Simulation summary

Crystal & Theory & Remark & Platinum interstitial or interstitialcy migration barrier in the [001] direction [eV] \\
\hline
diffusion of Pt along the fcc Rh Σ5 (310)[001] symmetric tilt GB & r2SCAN & this method missed its lab check; may depend on the cell's width & 0.53 \\